- Hf2V3Pt (R-3m): r²SCAN (remark: without LO-TO splitting) highest zone-center phonon frequency 330 cm-1
- Hf2Sn (I4/mmm): HSE06 (remark: without LO-TO splitting) highest zone-center phonon frequency 160 cm-1
- CuScCl4 (I-4): PET-OMAD-S (machine-learned potential) (remark: without LO-TO splitting) highest zone-center phonon frequency 369 cm-1
- TiAg3 (P63/mmc), +1% equibiaxial strain in (0001): EAM (force field) (remark: without LO-TO splitting) highest zone-center phonon frequency 214 cm-1
- Ge2S3 (R-3), +2% strain along [0001], no Poisson relaxation: rVV10 (remark: without LO-TO splitting) highest zone-center phonon frequency 273 cm-1
- NaMgTeI (P3m1): PBEsol (remark: without LO-TO splitting) highest zone-center phonon frequency 272 cm-1
- NiAs-type MgTe, strained +4.5% in shear between [1-100] and [11-20]: PBEsol (remark: without LO-TO splitting) highest zone-center phonon frequency 307 cm-1
- Al4PAsSb2 (R3m): SOGGA11 (remark: without LO-TO splitting) highest zone-center phonon frequency 409 cm-1